First-principles data

wurtzite GaN alloyed with La at 8.33% of the cation sites, (0001) film, +1% biaxial strain, one Ga44La4N48 SQS by LDA (remark: not checked against measurements) → longitudinal wave velocity along the c axis at constant electric displacement 7.33 km s⁻¹